When Ac1 F2 Li1 Te1 [P-3m1, #164] is calculated with DFT-HSE06, the net magnetization is 0.00 μ_B/atom.
When wurtzite magnesium telluride is calculated with r²SCANh, the net magnetization is 0.00 μ_B/atom.
When the iron osmium oxide FeOs₂O₆ [P4₂/mnm, #136] is calculated with r²SCAN+U, the net magnetization is 0.00 μ_B/atom.
We ran DFT-r2SCAN on Ag2 C4 N4 Sr1 [I4/mmm, #139] and found that its ρ is 3.37 g/cc, its energy above the convex hull of competing phases is 353 meV per atom and its cohesive energy per atom is 5.20 eV/atom.
When K1 Li1 O5 Si2 [P2₁, #4] is calculated with DFT-PBE, the calculated bandgap energy is 4.70 eV.
We ran DFT-r2SCAN on NaAgHfF6 [P-6] and found that its atomic volume is 11.8 A^3/atom.
We ran r²SCAN+rVV10 on As1 Rb2 Te2 [P-1, #2] and found that its atomic volume is 42.7 A^3/atom.
We ran PBE+D3 on F8 N4 S8 [I-4, #82] and found that its net magnetization is 0.00 μ_B/atom.
We ran DFT-r2SCAN on intermetallic Cu₂BeZn [P4/mmm, #123] and found that its atomic volume is 11.0 A^3/atom.
We ran DFT-r2SCAN on the lutetium copper rhodium sulfide LuCu₂RhS₄ [Pmc2₁, #26] and found that its atomic volume is 17.6 A^3/atom.
When the sodium lithium vanadium oxide Na₂LiVO₄ [Pc, #7] is calculated with DFT-r2SCAN, the atomic volume is 13.0 A^3/atom.
When CdTeO3 [R-3] is calculated with r²SCAN+rVV10, the bulk elastic modulus is 38 GPa.